Simulation summary

compound; space group; method; mean distance from Hf to its 5 nearest neighbours [Å]; mean distance from Sn to its 5 nearest neighbours [Å]
Sn5Hf3B4N4; Cm; PBEsol; 2.256; 2.608